crystal  space group  system  method  theoretical band gap Eg [eV]
InScO3  No. 156  (11-20) plane strained biaxially by -2.4%  HSE06  3.68
dibasic lead sulfate (Pb3SO6)  No. 11  -  PBE0@PBE  4.53